[DFT (r2SCAN)] Si(100)-(2×1), with one H on each dimer atom, then modified (added HF: 0.8 per nm²), recoil ejection of F from the surface, kick along the outward normal to the F atom, which has 1 F-Si bond to the surface and is outermost, 1.18 nm² cell at 0 K: F–Si bond length to the surface before the recoil = 1.62 angstrom, initial Bader charge of the F recoil atom = -0.86 e